Pd-Li compound PdLi$_{4}$ (space group Immm) by PET-OMAD-S (machine-learned potential) -> lowest optical phonon frequency at Γ (imaginary shown as negative) 87.08 cm-1
La$_{6}$As$_{3}$PSe$_{2}$ (space group C2/m) by MACE-MPA-0 (machine-learned potential) (remark: without LO-TO splitting) -> ω$_{max}$(Γ) 216 cm-1
titanium vanadium lead sulfide TiVPb$_{2}$S$_{8}$ (space group P$\bar{3}$m1) by MS0 -> density of states N(E) averaged over approximately E$_{F}$ ± 0.4 eV 0.257 states/eV per atom, electron spin polarization in an energy window around E$_{F}$ 58.95 %, largest atomic spin magnetic moment 1.503 μB
Au$_{3}$NaGeTe$_{4}$ (space group P$\bar{4}$3m) by r²SCAN+SOC (remark: doubtful) -> density of states N(E) averaged over approximately E$_{F}$ ± 0.2 eV 0.914 states/eV per atom
Mo-Co compound MoCo$_{5}$ (space group Cmmm) by SevenNet-0 (machine-learned potential) -> lowest optical phonon frequency at Γ (imaginary shown as negative) 143.7 cm-1
Ga$_{4}$InAs$_{3}$Sb$_{2}$ (space group Imm2) by MACE-MPA-0 (machine-learned potential) (remark: without LO-TO splitting) -> ω$_{max}$(Γ) 230 cm-1
ZrTi$_{4}$SiN$_{2}$ (space group P$\bar{6}$m2) by PET-OMat-S (machine-learned potential) -> elastic constant C$_{44}$ 42.05 GPa, Hill-averaged Poisson ratio 0.382, longitudinal acoustic velocity (polycrystalline average) 6.160 km/s, aggregate shear-wave velocity V$_{S}$ 2.690 km/s, θ$_{D}$ from the mean sound velocity 377.4 K
Ga-Au-Sn compound Ga$_{2}$Au$_{2}$Sn (space group P3m1) by MS0 -> calculated VBM–CBM gap 0.00 eV
CsScMnI6 (space group P312), +1.5% biaxial strain in the (0001) plane by HSE06 -> net magnetization 0.56 μB/atom
CuZnO2 (space group P3m1), -2% uniaxial strain along [1-100] by vdW-DF-cx -> calculated VBM–CBM gap 0.00 eV
La-Ni-Pt-Sn compound La$_{4}$NiPt$_{3}$Sn$_{2}$ (space group Cm), ε$_{biax}$ = +1% in the (010) plane by PBEsol -> average volume per atom 23.9 Å³ per atom
potassium thallium iodide KTlI$_{2}$ (space group R$\bar{3}$m), under an applied pressure of 4 GPa by HSE06 -> a 4.680 angstrom, c-axis lattice parameter 23.61 angstrom, calculated density 5.530 g/cm³, mean nearest-neighbour (NN) spacing 3.334 angstrom, shortest K nearest-neighbour distance 3.325 angstrom, longest K–neighbour distance in the first coordination sphere 3.325 angstrom
BaCrO4 (space group I41/a) by r2SCAN -> calculated min. direct gap 2.772 eV [experiment: BaCrO4 (Pnma): band gap 2.6 eV]
In$_{2}$AsP (space group Imma) by GFN1-xTB (tight binding) -> total-energy difference E − E(ordered P4/nmm) -18.87 meV per atom
Fe-Au-Bi compound FeAuBi$_{4}$ (space group P2/m) by BEEF-vdW -> heat of formation 0.17 eV per atom
rubidium mercury lead sulfide Rb$_{2}$Hg$_{3}$Pb$_{2}$S$_{8}$ (space group P$\bar{1}$) by PBEsol -> lowest optical phonon frequency at Γ (imaginary shown as negative) 21.66 cm-1
Zr-Pt-Ni-Pd compound ZrPtNi$_{3}$Pd (space group Cm), Cm configuration, 33% heteroatomic pairs by PET-OMat-S (machine-learned potential) -> average volume per atom 13.9 Å³ per atom
YMg$_{2}$PO$_{6}$ (space group R3) by SevenNet-l3i5 (machine-learned potential) -> heat of formation -2.56 eV per atom
rock-salt CaO, -1.2% [110] uniaxial strain by HSE06 -> calculated density 3.395 g/cm³, mean nearest-neighbour (NN) spacing 2.388 angstrom, shortest Ca nearest-neighbour distance 2.388 angstrom, longest Ca–neighbour distance in the first coordination sphere 2.405 angstrom, average transverse strain 0.260 % [experiment: unstrained CaO (cubic, Fm-3m): density 3.34 g/cm³ (298 K)]
Mg-Sc-Ir compound MgSc$_{4}$Ir$_{2}$ (space group R$\bar{3}$m) by HSE06 -> elastic constant C$_{33}$ 174.8 GPa, elastic constant C$_{44}$ 28.86 GPa, Hill-averaged Poisson ratio 0.372, longitudinal acoustic velocity (polycrystalline average) 4.572 km/s, aggregate shear-wave velocity V$_{S}$ 2.062 km/s, θ$_{D}$ from the mean sound velocity 255.8 K
C7H9N (space group Fdd2) by M11 -> calculated min. direct gap 10.22 eV
silver cadmium indium selenide AgCdInSe$_{3}$ (space group Cc) by TPSSh (remark: doubtful: it includes the strain energy of another functional's geometry) -> energy relative to the Cm ordering with 71% unlike pairs -0.384 meV per atom
CuAs2O4 (space group P42/mbc), +0.75% biaxial strain in the (110) plane by rev-vdW-DF2 (remark: doubtful) -> electron effective mass m* 2.32 mₑ
Ga$_{2}$ZnSeTe$_{3}$ (space group C2) by PBEsol+D3(BJ) (remark: doubtful) -> directionally averaged hole effective mass (harmonic mean) 0.229 mₑ